Simulation summary

LiBe4P3 in I4mm, (107) surface / r2SCAN meta-GGA / surface energy 0.6 J/m2